Simulation summary

Crystal & Symmetry & Case & Method & Result \\
\hline
CaCu & Pm$\bar{3}$m & in the CaZn lattice & HSE06 & D(E) averaged from about 0.2 eV below to about 0.2 eV above E$_{F}$ 0.713 states/eV per atom; mean Fermi velocity ⟨v$_{F}$⟩ 6.651 10⁵ m/s; G$_{Hill}$ 14.64 GPa; Hill-averaged Young's modulus 36.64 GPa; elastic stiffness coefficient c$_{11}$ 47.82 GPa; elastic stiffness coefficient c$_{12}$ 12.95 GPa \\
Mn$_{3}$Sn$_{2}$Se$_{2}$ & R$\bar{3}$m & - & GAM & total magnetic moment per atom 1.11 μB/atom \\
TmMn2Ge2 & I4/mmm & -3% biaxial strain in the (110) plane & HSE03 & total magnetic moment per atom 1.79 μB/atom \\
AuNi2Sn3 & P63/mmc & - & SevenNet-0 (machine-learned potential) & lowest Γ-point phonon frequency excluding acoustic modes (imaginary reported as negative) 36.16 1/cm \\